Simulation summary

compound  symmetry  case  method  ionisation potential from a semi-local functional [eV]  depth of the conduction band minimum below the vacuum level in semilocal DFT [eV]
LiVMoO6  C2/m  (001) surface  r²SCAN+rVV10  9.30  6.38